First-principles data

Within PBEsol ΔSCF on r2SCAN+rVV10 geometries, a surface Rh atom (bonded to 9 Rh, and to 2 C of the adsorbate; level with the adsorbate-free surface's top heavy atom; one of 3 alike) beside the adsorbed product of the step C5H5* → C5H4* + H* (earlier: Cp is adsorbed alone) on clean Rh(111) surface (coverage 1.01 per nm²) (remark: its lab check passed, but had no case like this; the product may have lower forms) is found to have a core-level Rh 3d5/2 binding energy (from the Fermi level, calibrated to one measured line) of 307.17 eV and a core-level Rh 3d5/2 binding-energy shift (relative to the substrate's own line) of -0.05 eV.